Computed values

With r²SCAN, we obtain for TiNb<sub>5</sub>C<sub>6</sub> in C2/m, #12 an average interband dielectric loss factor ε″ over the 800–2500 nm band of 14.
With r²SCAN, we obtain for PdAu<sub>15</sub> in P-6m2, #187 an average interband dielectric loss factor ε″ over the 800–2500 nm band of 8.4.
Calculations on Ca4Ir8P7 in P21/m with r²SCAN yield an average interband dielectric loss factor ε″ over the 800–2500 nm band of 25.
With r²SCAN, we obtain for BaMnCuAs<sub>2</sub> in I-4m2, #119 an average interband dielectric loss factor ε″ over the 800–2500 nm band of 9.0.
With r²SCAN, we obtain for Y<sub>8</sub>PtSe<sub>4</sub>S<sub>3</sub> in R-3m, #166 an average interband dielectric loss factor ε″ over the 800–2500 nm band of 26.
Calculations on Pd<sub>9</sub>InSb<sub>2</sub> in P4/mmm, #123 with r²SCAN yield an average interband dielectric loss factor ε″ over the 800–2500 nm band of 43.
Calculations on Y<sub>2</sub>Pd<sub>4</sub>Ga<sub>3</sub> in Cmce, #64 with r²SCAN yield an average interband dielectric loss factor ε″ over the 800–2500 nm band of 40.
Calculations on Ca<sub>2</sub>Cu<sub>3</sub>Ge<sub>5</sub> in Ibam, #72 with r²SCAN yield an average interband dielectric loss factor ε″ over the 800–2500 nm band of 32.
Calculations on DyV6Sn6 in P6/mmm with r²SCAN yield an average interband dielectric loss factor ε″ over the 800–2500 nm band of 38.
Calculations on CrCoAs in P-62m, #189 with r²SCAN yield an average interband dielectric loss factor ε″ over the 800–2500 nm band of 24.
Calculations on MgPd<sub>5</sub>Pt<sub>2</sub> in Pbam, #55 with r²SCAN yield an average interband dielectric loss factor ε″ over the 800–2500 nm band of 58.
With r²SCAN, we obtain for NbZnAl in Imma, #74 an average interband dielectric loss factor ε″ over the 800–2500 nm band of 34.
Calculations on ThPa2O6 in P-3m1 with r²SCAN yield an average interband dielectric loss factor ε″ over the 800–2500 nm band of 10.
Calculations on RhPt3 in P4/mmm with r²SCAN yield an average interband dielectric loss factor ε″ over the 800–2500 nm band of 73.
Calculations on Ag<sub>6</sub>Au<sub>5</sub>Sb in C2/m, #12 with r²SCAN yield an average interband dielectric loss factor ε″ over the 800–2500 nm band of 52.
Calculations on Ti<sub>5</sub>VZn<sub>2</sub> in I4/mmm, #139 with r²SCAN yield an average interband dielectric loss factor ε″ over the 800–2500 nm band of 34.